Calculated properties

In-Ga-O in the amorphous phase (In:Ga at. ratio 1:5), O atom (bonded to 3 Ga; 3.08 Å from the defect) at an O vacancy (charge 0; the missing O was bonded to 3 Ga; nearest metals Ga at 1.4 Å, Ga at 1.8 Å, Ga at 2.2 Å, Ga at 3.4 Å and Ga at 3.4 Å)
functional: LAK on r2SCAN geometries
remark: such values missed their lab check; a learned potential made the glass
nuclear quadrupole coupling constant C_Q of ¹⁷O: 6.00 MHz

amorphous Ga-Zn oxide (Ga:Zn = 2:1), O atom (bonded to 3 Ga at 1.85 to 1.97 Å) (the lower in coupling of 2 such), defect-free, quenched sample 3
functional: r2SCAN
remark: such values missed their lab check; a learned potential made the glass
nuclear quadrupole coupling constant C_Q of ¹⁷O: 4.33 MHz
EFG asymmetry parameter η: 0.05

amorphous In-Ga oxide (In:Ga = 1:1), O atom (bonded to 2 In and 1 Ga at 1.81 to 2.17 Å), defect-free, quenched sample 5
functional: r2SCAN
remark: such values missed their lab check; a learned potential made the glass
nuclear quadrupole coupling constant C_Q of ¹⁷O: 5.03 MHz
EFG asymmetry parameter η: 0.83

In-Ga-O in the amorphous phase (In:Ga at. ratio 1:2), O atom (bonded to 1 In and 2 Ga; 3.49 Å from the defect) at an O vacancy (charge 0; the missing O was bonded to 2 In and 2 Ga; nearest metals In at 1.8 Å, Ga at 2.1 Å, Ga at 2.1 Å, In at 2.6 Å and Ga at 3.3 Å)
functional: LAK on r2SCAN geometries
remark: such values missed their lab check; a learned potential made the glass
nuclear quadrupole coupling constant C_Q of ¹⁷O: 4.30 MHz

amorphous In-Ga-Zn-O (In:Ga:Zn = 1:2:1), O atom (bonded to 2 Ga and 1 Zn; to 3 Ga and 1 Zn without the defect; 3.03 Å from the defect) at an O vacancy holding one H (charge +1; as H on metal; the missing O was bonded to 2 Ga and 1 Zn; nearest metals Ga at 1.6 Å, Zn at 2.6 Å, Ga at 2.7 Å, Ga at 2.9 Å and Ga at 3.1 Å)
functional: r2SCAN
remark: such values missed their lab check; a learned potential made the glass
nuclear quadrupole coupling constant C_Q of ¹⁷O: 5.06 MHz
EFG asymmetry parameter η: 0.04

amorphous In-Ga-Zn oxide (In:Ga:Zn = 3:2:1), O atom (neighbours Ga at 1.81 Å (which has 4 O), Zn at 2.00 Å (4 O), In at 2.08 Å (5 O); 2.46 Å from the defect) at an O vacancy (charge +2; the missing O was bonded to 1 In, 1 Ga and 1 Zn; nearest metals In at 2.2 Å, Ga at 2.5 Å, Zn at 2.7 Å, Zn at 2.7 Å and In at 3.5 Å)
functional: HSE06 on r2SCAN geometries
remark: such values missed their lab check; a learned potential made the glass
nuclear quadrupole coupling constant C_Q of ¹⁷O: 5.44 MHz
EFG asymmetry parameter η: 0.30

In-Ga-O in the amorphous phase (In:Ga at. ratio 3:1), O atom (bonded to 2 In and 1 Ga; to 2 In and 2 Ga without the defect; 2.48 Å from the defect) at an O vacancy with one H 3.7 Å away (charge -1; as H on metal; the missing O was bonded to 2 In and 1 Ga; the metals nearest to the vacant site are In at 2.0 Å, In at 2.0 Å, In at 3.4 Å, In at 3.4 Å and In at 3.5 Å)
functional: HSE06 on r2SCAN geometries
remark: such values missed their lab check; a learned potential made the glass; metals trap two of the electrons, and in HSE06 such forms are almost never as stable as charge +1
nuclear quadrupole coupling constant C_Q of ¹⁷O: 4.57 MHz

Ga-Zn-O in the amorphous phase (Ga:Zn at. ratio 1:1), O atom (bonded to 1 Ga and 2 Zn; 2.69 Å from the defect) at an O vacancy holding one H (charge -1; as H on metal; the missing O was bonded to 2 Ga and 1 Zn; nearest metals Ga at 1.4 Å, Ga at 2.0 Å, Zn at 2.0 Å, Ga at 3.3 Å and Ga at 3.5 Å)
functional: HSE06 on r2SCAN geometries
remark: such values missed their lab check; a learned potential made the glass; metals trap two of the electrons; includes a lasting rearrangement of the glass
nuclear quadrupole coupling constant C_Q of ¹⁷O: 4.83 MHz